First-principles data

## GaAlPSb (#25), neutral Ga$_{\mathrm{Al}}$ defect, relative to the pure elements, supercell of 32 atoms
PBE results
formation energy: 0.2 eV

## Ga2AlAs2Sb (Imm2), neutral Ga vacancy (next to 4 As), 30-atom cell, from the pure elements
PBEsol results
remark: doubtful
formation energy: 3.1 eV

## ordered Sc$_{0.5}$In$_{0.5}$N(1 1 0) (#123), 9.1 Å slab
PBE results
remark: doubtful: it includes the strain energy of another functional's geometry
surface energy γ: 0.9 J m⁻²

## NaCl-type thorium monosulphide(1 1 0), 8.0 Å slab
PBEsol results
work function: 3.1 eV
measured: ThS (Fm-3m): work function 3.4 eV (Richardson value, A = 100 A/cm2K2, thermionic emission)

## ordered Ga$_{0.5}$Al$_{1.5}$O$_3$ (#146), neutral Vac$_{\mathrm{Ga}}$ defect, relative to the pure elements, supercell of 40 atoms
r²SCAN results
remark: doubtful: it includes the strain energy of another functional's geometry
formation energy: 9.3 eV

## InAl$_3$AsPSb$_2$ (#8)
AM05 results
volume per atom: 27 A^3/atom

## GaSbP$_6$(11$\bar{2}$0) (#160), 14.5 Å slab
PBEsol results
mean distance to the closest neighbouring atom: 2.298 angstrom
slab thickness d between the centres of the outermost atoms: 14.02 angstrom
shortest nearest-neighbor distance: 2.184 angstrom

## Ni$_2$In$_3$ (#164)
PBE results
D(E) averaged from about 0.2 eV below to about 0.2 eV above E$_F$: 0.357 states/eV per atom

## Mg$_3$SSe$_2$(11$\bar{2}$0) (#156), 6.2 Å slab
MACE-MPA-0+D3(BJ) (machine-learned potential) results
surface energy γ: 0.7 J m⁻²

## Ga2SeS (P63mc), sheet, 1 layer
HSE06@PBE results
computed E$_{gap}$: 3.1 eV

## Au2P3 (C2/m)
revPBE results
computed E$_{gap}$: 0.0 eV

## AlSb (F-43m), (110) surface, 10.9 Å film
PBEsol results
computed lowest direct band-gap energy E$_{dir}$: 1.150 eV
measured: AlSb (F-43m): smallest direct gap 2.22 eV (single crystal, 300 K, p-type, electroreflectance)

## Cd$_5$ZnSeTe$_5$ (#156), Br$_{\mathrm{Te}}$ defect (site 4 of 5), substituted fraction x = 1/15
PBEsol results
ΔE$_{sub}$: 0.3 eV

## Pt2Mo-type VNi$_2$ (#71)
PBEsol results
E$_f$: -0.3 eV per atom

## PdAl$_2$(3 1 1) (#225), 3.6 Å slab
LDA results
remark: doubtful: it includes the strain energy of another functional's geometry
surface energy γ: 1.8 J m⁻²

## fcc scandium
PET-MAD-S 1.6 (machine-learned potential) results
G$_H$: 19.99 GPa
Young's modulus (Voigt–Reuss–Hill average): 52.29 GPa
C11: 58.35 GPa
C12: 38.83 GPa
C44: 32.18 GPa
Voigt-Reuss-Hill Poisson ratio ν$_{VRH}$: 0.308
measured: Sc (P63/mmc): shear modulus 29.4 GPa (298 K), Young's modulus 79 GPa; Sc (α, P63/mmc): Poisson's ratio 0.279